Calculated properties

Calculations on O at the F position (site 6 of 6) in a sheet of V2CuF12 (dopant: O, 2.08%) with DFT (PBEsol) (remark: doubtful) yield a work function of 8.15 eV. With PBEsol+DMFT, we obtain for Al2CoPt5Pd (Fmm2) a calculated band gap of 0.00 eV. With r2SCAN meta-GGA, we obtain for the (101) surface of PtIn2 (I4/mcm) (4.2 Å film) a work function of 4.39 eV. Calculations on the (110) surface of BaAg3Sb2 (C2/m) (4.4 Å film) with HISS yield an ionization energy of 3.47 eV. With DFT (PBEsol), we obtain for the (010) Tl2Ag2USe4 surface (C2/m) (4.2 Å thick film) an ionization energy of 4.69 eV. With HSE06 hybrid DFT, we obtain for Ti2Te (I4/mmm) a density of states within about 0.4 eV of the Fermi level of 0.554 states/eV per atom. With r2SCAN meta-GGA, we obtain for a neutral Ag interstitial in Ag5AuTe8 (I-4) (vs. pure elements, 28 atoms/cell) a formation energy of 0.25 eV. Calculations on a (100) surface slab of AlB2P2As (≈9-Å-thick layer, indices in the ordered crystal's lattice basis) with HISS (remark: doubtful: the gap is so narrow that the bands may be crossed or inverted) yield a calculated band gap of 0.12 eV. With HSE06 hybrid DFT, we obtain for TaCs2Br4I2 (I4/mmm) (remark: doubtful: a missing or small moment may come from starting with too little spin, or none) a density of states within about 0.4 eV of the Fermi level of 0.624 states/eV per atom. With HSE06 hybrid DFT, we obtain for the (100) surface of Ir3Zn (I4/mmm) (5.7 Å film) (remark: doubtful: it includes the strain energy of another functional's geometry) a surface energy of 2.77 J/m². Calculations on W15Li (R-3m) (dopants far apart) with r2SCAN meta-GGA yield a density of states within about 0.4 eV of the Fermi level of 0.442 states/eV per atom. With HSE06 hybrid DFT, we obtain for the (110) Mo8W2Ta surface (C2/m) (4.1 Å thick film) (remark: doubtful: it includes the strain energy of another functional's geometry) a surface energy of 3.41 J/m².